First-principles data

ScGeS3 (space group R-3), (0001) surface by r2SCAN meta-GGA => surface formation energy 0.04 J m⁻²
Nb2Cu2GeSi (space group #99) by r2SCAN meta-GGA => calculated density 7.99 g/cm^3, energy above the lowest-energy combination of other phases 0 meV/atom, cohesive energy 5.30 eV per atom, DOS(EF) 0.17 per eV per atom
PdHf7O16 (space group #1) by HSE06 hybrid DFT => theoretical Eg (with SOC) 2.90 eV
PbSnTe2 (space group #11) by r2SCAN+rVV10 => cell volume per atom 33.2 Å³/atom
Zr6CuAu2 (space group #69), (100) surface plane by DFT (PBEsol) => surface formation energy 1.85 J m⁻²
NaRhSn2 (space group #122) by r2SCAN meta-GGA => calculated density 6.06 g/cm^3, energy above the lowest-energy combination of other phases 340 meV/atom, cohesive energy 3.33 eV per atom, DOS(EF) 0.54 per eV per atom
Zn9In(CN2)10 (space group P1), (1-10) surface by r2SCAN meta-GGA => surface formation energy 0.44 J m⁻²
BeAl2SbAsTe (space group P3m1) by r2SCAN+rVV10 => bulk modulus 63 GPa
MgFeSi2N4 (space group #7) by r2SCAN meta-GGA => highest magnetic moment on any atom 3.19 μ_B, μ0M 0.00 T, energy by which FM order is favored over the best competing order -23 meV per magnetic atom
Y3TaN4 (space group #12), (31-1) surface plane by r2SCAN meta-GGA (remark: on (31−1), with the saddle 0.25 eV below the gas) => NH3 dissociation barrier starting from the gas-phase molecule at the r2SCAN level 0.00 eV
BaSrCa4Ru8Si8 (space group P-42m) by r2SCAN meta-GGA => calculated density 5.61 g/cm^3, energy above the lowest-energy combination of other phases 87 meV/atom, cohesive energy 5.19 eV per atom, DOS(EF) 0.32 per eV per atom
Zr3Ru4Al12 (space group #63) by r2SCAN meta-GGA => calculated density 5.54 g/cm^3, energy above the lowest-energy combination of other phases 22 meV/atom, cohesive energy 5.18 eV per atom, DOS(EF) 0.31 per eV per atom